Simulation summary

According to ωB97X-D3(BJ), the product adduct in the gas-phase ligand-exchange reaction of Ir(CH2CHCH2)(CO)3 with Si2H6 to give IrH(CO)3 and CH2CHCH2SiH2SiH3 (multiplicity: singlet) has a d(Ir–C) for the bond broken by the reaction of 2.16 Å, an iridium-carbon bond order from Mayer analysis for the bond that the reaction breaks of 1.27, a d(Si–H) for the bond broken by the reaction of 4.57 Å, a silicon-hydrogen bond order from Mayer analysis for the bond that the reaction breaks of 0.00, a d(Ir–H) for the bond formed by the reaction of 1.62 Å and a MBO of the Ir–H bond that forms in the reaction of 0.80. According to ωB97X-D3(BJ), the transition state of the gas-phase protolysis IrCp(CO)2 + N2H4 → Ir(NH2NH)(CO)2 + CpH (singlet PES) has an Ir···C separation in the bond undergoing cleavage of 2.39 Å, a Mayer bond order (MBO) of the Ir–C bond being broken of 0.67, a H···N separation in the bond undergoing cleavage of 1.68 Å, a Mayer bond order (MBO) of the H–N bond being broken of 0.16, an interatomic distance R(Ir-N) of the incipient bond of 2.06 Å and a forming-bond Ir-N Mayer BO of 0.70. According to ωB97X-D3(BJ), the transition state of the gas-phase ligand exchange Ir(MeCp)(chd) + Al(CH3)3 → Ir(CH3)(chd) + Al(MeCp)(CH3)2 (singlet path, step 1 of 2; chd: 1,3-cyclohexadiene) has a d(Ir–C) for the bond broken by the reaction of 2.18 Å, an iridium-carbon bond order from Mayer analysis for the bond that the reaction breaks of 1.39, a d(Al–C) for the bond broken by the reaction of 2.00 Å, an aluminum-carbon bond order from Mayer analysis for the bond that the reaction breaks of 0.93, a d(Ir–C) for the bond formed by the reaction of 2.73 Å and a MBO of the Ir–C bond that forms in the reaction of 0.17. According to ωB97X-D3(BJ), the gas-phase ligand exchange IrCp(CO)2 + AlCl3 → IrCl(CO)2 + AlCpCl2 has a R_Ir–C (reacting bond in reactant 1) of 2.24 Å, a MBO of the reacting Ir–C bond in reactant 1 of 1.81, a Hirshfeld atomic charge on iridium in reactant 1 of 0.04 e, a r(Al-Cl) for the reacting bond of reactant 2 of 2.07 Å, an Al-Cl Mayer BO (reacting bond, reactant 2) of 1.27 and an aluminum partial charge in reactant 2 (Hirshfeld scheme) of 0.54 e. At the ωB97X-D3(BJ) level, the gas-phase ligand exchange Ir(MeCp)(chd) + AlH3 → IrH(chd) + AlH2(MeCp) (chd: 1,3-cyclohexadiene) shows a R_Ir–C (reacting bond in reactant 1) of 2.18 Å, a MBO of the reacting Ir–C bond in reactant 1 of 2.12, a Hirshfeld atomic charge on iridium in reactant 1 of 0.15 e, a r(Al-H) for the reacting bond of reactant 2 of 1.59 Å, an Al-H Mayer BO (reacting bond, reactant 2) of 0.95 and an aluminum partial charge in reactant 2 (Hirshfeld scheme) of 0.49 e.